First-principles data

Crystal & System & Functional & Remark & Harmonic frequency [cm⁻¹] \\
\hline
α-cristobalite SiO$_2$(101) with a single-silanol density of 4.9 nm⁻² & band of the O-H stretch of hydrogen-bonded OH bonded to Si (one mode per cell) at the reacting site before the step Hf-O-H* + Hf(NMe2)4 → Hf-O-Hf(NMe2)3* + HNMe2 (earlier: HfCl4 binds at O-H and loses Cl as HCl, then H2O replaces the grafted group's Cl with OH, releasing HCl (three times)), computational cell 1.6 nm² in area & rev-vdW-DF2 & such values missed their lab check in r2SCAN+rVV10 & 3229 \\